Ga₃BN₄ (space group Cm)
functional: PBEsol
remark: doubtful: the cell and its end members may not have kept one structure
ΔH_mix relative to GaN (P63mc) and BN (P63mc): 240.5 meV/atom